Simulation summary

Calculations on Ag4ZrSc (space group P4/mmm) with r²SCAN yield a magnetic moment of 0.00 μB/atom.
With r²SCAN, we obtain for AuSr2Ge (space group P4/mmm) a states at the Fermi level of 0.47 per eV per atom.